Calculated properties

- cyclo[CH(SiCl)CHCHCHCH](ads) → C5H5(ads) + SiCl(ads) over Ni/Si-terminated NiSi (111): optB88-vdW//rev-vdW-DF2 (remark: the same calculation in rev-vdW-DF2 missed its lab check; the saddle has no imaginary mode on a rigid slab) activation barrier from the adsorbed reactant 0.56 eV